Calculated properties

PaS2Cl (space group Cmcm) was studied in r²SCAN+rVV10, where its average Bader volume of Pa equals 17.9 Å³, its average Bader volume of S equals 24.3 Å³ and its average Bader volume of Cl equals 25.1 Å³. Within r²SCAN, Ba2Mg6ZnAl (space group R-3m, no. 166) is found to have a heat of formation of -0.07 eV atom⁻¹. Within r²SCAN, TlAg2CuF8 (space group I-4, no. 82) is found to have a conduction-band density-of-states effective mass of 20 m_0, an effective density of states in the conduction band at 300 K of 2.2e+21 cm^-3, an energy of the next same-spin conduction band above the lowest conduction band of 1.03 eV, an energy of the opposite-spin conduction band minimum above the CBM of 1.02 eV, a hole eff. mass of 5.7 m_0 and a m*_DOS,h of 8.9 m_0. Within HSE, NiMnTi2O6 (space group R3) is found to have a max. abs. magnetic moment per Mn atom (within atomic spheres) of 4.16 μ_B and a max. abs. magnetic moment per Ni atom (within atomic spheres) of 1.72 μ_B. Within r²SCAN+rVV10, C2H10F10N2Np2 (space group C2/c) is found to have a N 2p electron count per atom (filled states) of 3.9, a normalized first moment of the occupied N 2p projected density of states about the VBM of -7.77 eV, a H 1s electron count per atom (filled states) of 0.5, a normalized first moment of the occupied H 1s projected density of states about the VBM of -6.84 eV, a Np 6d electron count per atom (filled states) of 1.1 and a normalized first moment of the occupied Np 6d projected density of states about the VBM of -5.11 eV. Within r²SCAN, Pd8Al2Ge (space group Immm) is found to have a Pd 4d electron count per atom (filled states) of 9.3, a centroid of the occupied Pd 4d PDOS (E_F = 0) of -2.94 eV, an Al 3p electron count per atom (filled states) of 2.0, a centroid of the occupied Al 3p PDOS (E_F = 0) of -3.65 eV, a Ge 4s electron count per atom (filled states) of 1.4 and a centroid of the occupied Ge 4s PDOS (E_F = 0) of -9.21 eV. C7H3Br2N (space group C2/m, no. 12) was studied in r²SCAN+rVV10, where its average Bader volume of C equals 10.3 Å³, its average Bader volume of H equals 6.5 Å³, its average Bader volume of N equals 24.5 Å³ and its average Bader volume of Br equals 32.2 Å³. Rh5Ir4 (space group I4/mmm, no. 139) was studied in r²SCAN, where its interband imaginary permittivity ε″ at 3 eV equals 16 and its interband imaginary permittivity ε″ at 5 eV equals 3.9. Within r²SCAN, ZnInSnS4 (space group Imma) is found to have a partial DOS of Zn 3d states at E_F per eV and Zn atom of 0.007, a partial DOS of In 5s states at E_F per eV and In atom of 0.020, a partial DOS of In 5p states at E_F per eV and In atom of 0.010, a partial DOS of Sn 5s states at E_F per eV and Sn atom of 0.67, a partial DOS of Sn 5p states at E_F per eV and Sn atom of 0.018 and a partial DOS of S 3p states at E_F per eV and S atom of 0.27. La2PdSb2 (space group P6_3mc, no. 186) was studied in r²SCAN+rVV10, where its fraction of incident sunlight absorbed by an opaque specimen equals 56 %, its daylight transmission at 10 nm thickness equals 36 %, its hyperbolic bandwidth equals 0.00 eV and its average interband ε₂ between 800 and 2500 nm equals 11. Within r²SCAN, La2Co4GaGe3 (space group P-4m2, no. 115) is found to have an average Bader volume of La of 20.6 Å³, an average Bader volume of Co of 14.9 Å³, an average Bader volume of Ga of 15.9 Å³ and an average Bader volume of Ge of 18.9 Å³. Within r²SCAN, MnNi6Sn (space group P-6m2, no. 187) is found to have a magnetisation μ_0M of 0.82 T and a spin polarization at E_F of -50 %. Within r²SCAN, La3Pd2Au3 (space group Cmcm, no. 63) is found to have an electric field gradient V_zz at Pd of -10.7 ×10²¹ V/m², a Pd-site field-gradient asymmetry parameter of 0.97, a magnitude of e²qQ/h at the Pd site of 171 MHz and a highest ν_NQR(Pd) of 45.5 MHz. Within r²SCAN+rVV10, Ti5Te8 (space group C2/m) is found to have a nearest-neighbour Ti–Te distance of 2.70 Å. Ca5Cu2Cd (space group I4/mcm) was studied in r²SCAN, where its nearest-neighbour spacing d(Cu–Cu) equals 2.47 Å, its nearest-neighbour Ca–Cu distance equals 3.05 Å and its nearest-neighbour Ca–Cd distance equals 3.35 Å. Within r²SCAN+U+rVV10, LiMn5I12 (space group C2/m, no. 12) is found to have an average Li Bader charge of 0.90 e, an average Mn Bader charge of 1.21 e and an average I Bader charge of -0.58 e. Within r²SCAN, Ca6RuGa2 (space group P-62m, no. 189) is found to have a magnitude of e²qQ/h at the Ga site of 32.5 MHz and a highest ν_NQR(Ga) of 16.2 MHz. Mg5Zr (space group P4/mmm, no. 123) was studied in r²SCAN, where its 11 component of the elastic stiffness tensor in Voigt notation equals 91.7 GPa, its 12 component of the elastic stiffness tensor in Voigt notation equals 14.5 GPa, its 13 component of the elastic stiffness tensor in Voigt notation equals 42.3 GPa, its 33 component of the elastic stiffness tensor in Voigt notation equals 53.3 GPa, its 44 component of the elastic stiffness tensor in Voigt notation equals 59.9 GPa and its 66 component of the elastic stiffness tensor in Voigt notation equals 24.4 GPa. Within r²SCAN, HfTiCu2Ge4 (space group P4mm) is found to have a Ge 4s electron count per atom (filled states) of 1.4, a centroid of the occupied Ge 4s PDOS (E_F = 0) of -8.80 eV, a Ge 4p electron count per atom (filled states) of 2.9 and a centroid of the occupied Ge 4p PDOS (E_F = 0) of -3.43 eV. BaMgSn (space group Pnma, no. 62) was studied in r²SCAN, where its 44 component of the elastic stiffness tensor in Voigt notation equals 35.3 GPa, its 55 component of the elastic stiffness tensor in Voigt notation equals 24.0 GPa and its 66 component of the elastic stiffness tensor in Voigt notation equals 30.8 GPa. YSeBr (space group Pmmn) was studied in HSE, where its calculated direct band gap equals 3.22 eV, its calculated band-gap energy (incl. SOC) equals 3.11 eV and its calculated lowest direct bandgap including spin-orbit interaction equals 3.11 eV. SrEuO(BO3) (space group Pnma, no. 62) was studied in r²SCAN, where its average electron effective mass equals 20.00 m_0. Within r²SCAN, Sr2Ga3 (space group Fdd2, no. 43) is found to have a DOS at the Fermi level of 0.54 per eV per atom. Within r²SCAN+U, Li2PuF6 (space group P-31m, no. 162) is found to have a hull distance of 0.0 meV atom⁻¹ and a density ρ of 5.78 g/cm^3. Within r²SCAN, Ca3Rh2Ag (space group P4/mmm, no. 123) is found to have an interband imaginary permittivity ε″ at 3 eV of 4.3 and an interband imaginary permittivity ε″ at 5 eV of 7.1. La4Pt2Ga5 (space group P2/m, no. 10) was studied in r²SCAN, where its ρλ along the worst axis equals 31.6 ×10⁻¹⁶ Ω m². Within r²SCAN, PrRu3B2 (space group P6/mmm, no. 191) is found to have an abs. cross section per particle volume (small sphere in water, 400–700 nm) of 15 μm²/μm³ and an abs. cross section per particle volume (small sphere in water, 700–1350 nm) of 5.2 μm²/μm³. Within r²SCAN, Ti4N3 (space group Cmmm, no. 65) is found to have an interband imaginary permittivity ε″ at 3 eV of 9.6 and an interband imaginary permittivity ε″ at 5 eV of 6.5. Within r²SCAN+rVV10, Y6AlTe5 (space group C2/m) is found to have an abs. cross section per particle volume (small sphere in water, 400–700 nm) of 18 μm²/μm³ and an abs. cross section per particle volume (small sphere in water, 700–1350 nm) of 14 μm²/μm³. Within r²SCAN, Y3Zn2Ge4 (space group C2/m, no. 12) is found to have a partial DOS of Y 4d states at E_F per eV and Y atom of 0.66, a partial DOS of Zn 3d states at E_F per eV and Zn atom of 0.014, a partial DOS of Ge 4s states at E_F per eV and Ge atom of 0.027 and a partial DOS of Ge 4p states at E_F per eV and Ge atom of 0.21. Within r²SCAN, La2Rh3AuGa4 (space group P-4m2, no. 115) is found to have a nearest-neighbour Rh–Ga distance of 2.50 Å, a nearest-neighbour Au–Ga distance of 2.56 Å and a nearest-neighbour La–Ga distance of 3.29 Å. CaRhPdP2 (space group I-4m2, no. 119) was studied in r²SCAN, where its 11 component of the elastic stiffness tensor in Voigt notation equals 198 GPa, its 12 component of the elastic stiffness tensor in Voigt notation equals 80.4 GPa, its 13 component of the elastic stiffness tensor in Voigt notation equals 110 GPa, its 33 component of the elastic stiffness tensor in Voigt notation equals 241 GPa, its 44 component of the elastic stiffness tensor in Voigt notation equals 66.7 GPa and its 66 component of the elastic stiffness tensor in Voigt notation equals 17.9 GPa.